First-principles data

We ran r²SCAN+rVV10 on CO adsorbed on fluorinated rutile TiO2(110), with 5.2 terminal F and 5.2 bridging F per nm² (coverage 0.87 per nm², intact) (remark: the surface is metastable, as it has a lower form) and found that its distortion energy of the surface on adsorption is 0.00 eV, its E(adsorbate in adsorbed geometry) − E(relaxed free adsorbate) is 0.00 eV, its adsorbate-surface interaction energy E_int at the adsorbed geometry is -0.14 eV, its nonlocal dispersion contribution to the adsorption energy is -0.09 eV, its change in zero-point energy upon adsorption is 0.02 eV and its highest adsorbate harmonic frequency is 2201 cm-1.

We ran rev-vdW-DF2 on the band of the O-H stretch of hydrogen-bonded OH bonded to Hf and Si (one mode per cell) at the reacting site before the step O-HfCl3* + H2S → O-HfCl2(SH)* + HCl (earlier: HfCl4 binds at O-H and loses Cl as HCl) on α-cristobalite SiO2(101) with 4.9 single silanols per nm² (1.6 nm² cell) (remark: not checked against measurements) and found that its IR intensity per cell with the field normal to the surface is 1.0 km/mol.

We ran r2SCAN on Y_Ga in corundum-type Ga2O3 (neutral charge state) and found that its shortest Y–O distance around Y (×3) is 2.11 Å, its k_stretch(Y–O) for the 3 nearest O atoms is 11.1 eV/Å², its distance from Y to each of its 4th through 6th closest O neighbors is 2.30 Å and its bond-stretching force constant k between Y and its 4th through 6th closest O atoms is 3.6 eV/Å².

When Nb substitutional at the Mo site of freestanding single-layer 2H-MoTe2 is calculated with r²SCAN+rVV10 (remark: depends on the cell's size; such values missed their lab check), the (+1/0) donor level above the valence band is -0.21 eV, the (+1/0) donor level below the conduction band is 1.38 eV and the (+1/0) charge transition level relative to the vacuum level is -5.29 eV.